Calculated properties

* F on N's site in a stack of monoclinic HfO2(010) between TiN(001) electrodes, in the electrode's outer plane at interface 1, at a site bonded to 5 Ti, 9.4×10¹³ per cm²: PBEsol (remark: one site in one model; only its sign was checked against measurements) electron injection barrier shift (positive = EWF increase) -0.11 eV